Computed values

Calculations on the (110) facet of tetrataenite (NiFe) (8.9 Å thin film) with GGA-PBE yield an average DOS within approximately ±0.2 eV of the Fermi level of 0.936 states/eV per atom and a maximum local spin moment of 2.970 μB.

Calculations on the (010) facet of orthorhombic AuCuIn8 (space group #21) (18.3 Å thin film) with GGA-PBE (remark: doubtful) yield an average DOS within approximately ±0.2 eV of the Fermi level of 0.403 states/eV per atom.

With GGA-PBEsol, we obtain for the (110) surface of LuAu2In (space group Fm-3m) (7.4 Å film) an average DOS within approximately ±0.2 eV of the Fermi level of 0.537 states/eV per atom.

With GGA-PBEsol, we obtain for the (11-20) facet of trigonal Co2NiSi6 (space group #164) (7.5 Å thin film) an average DOS within approximately ±0.2 eV of the Fermi level of 0.526 states/eV per atom.

With GGA-PBE, we obtain for the (100) facet of monoclinic NbReSi4 (space group #12) (15.9 Å thin film) an average DOS within approximately ±0.2 eV of the Fermi level of 0.399 states/eV per atom.

Calculations on the (010) facet of orthorhombic Si3CSn2 (space group #44) (17.7 Å thin film) with rSCAN yield an average DOS within approximately ±0.2 eV of the Fermi level of 0.191 states/eV per atom.

Calculations on the (010) facet of monoclinic NaY2ScS4 (space group #12) (3.9 Å thin film) with GGA-PBE yield an average DOS within approximately ±0.2 eV of the Fermi level of 0.639 states/eV per atom.

With GGA-PBE, we obtain for the (11-20) facet of hexagonal In2Bi (space group #194) (11.0 Å thin film) (remark: doubtful) an average DOS within approximately ±0.2 eV of the Fermi level of 0.487 states/eV per atom.

With r²SCAN, we obtain for MgHgS2 (space group P4/mmm) an average DOS within approximately ±0.2 eV of the Fermi level of 0.189 states/eV per atom and a Fermi velocity averaged over the Fermi surface of 5.128 10⁵ m/s.

With r²SCAN, we obtain for a (110)-oriented film of CuSn4 (approximately 8 Å thick) (remark: doubtful) an average DOS within approximately ±0.2 eV of the Fermi level of 0.327 states/eV per atom.

With GGA-PBEsol, we obtain for tetragonal ordered Ta0.5Nb0.5Ru (space group #123) an average DOS within approximately ±0.2 eV of the Fermi level of 0.852 states/eV per atom and a Fermi velocity averaged over the Fermi surface of 4.033 10⁵ m/s.

Calculations on the (0001) facet of hexagonal LuAl3 (space group #194) (6.9 Å thin film) with BLYP (remark: doubtful) yield an average DOS within approximately ±0.2 eV of the Fermi level of 0.482 states/eV per atom.

With GGA-PBE, we obtain for the (100) facet of monoclinic Ti2GaSeS2 (space group #5) (7.1 Å thin film) an average DOS within approximately ±0.2 eV of the Fermi level of 0.646 states/eV per atom.

Calculations on the (111) facet of Cu (10.3 Å thin film) with PW91 yield an average DOS within approximately ±0.2 eV of the Fermi level of 0.315 states/eV per atom.

With GGA-PBEsol, we obtain for TiNbGe4 (space group F222) an average DOS within approximately ±0.2 eV of the Fermi level of 0.331 states/eV per atom.

Calculations on the (110) facet of tetragonal NiCuAl2 (space group #123) (4.1 Å thin film) with DFT-LDA yield an average DOS within approximately ±0.2 eV of the Fermi level of 0.370 states/eV per atom.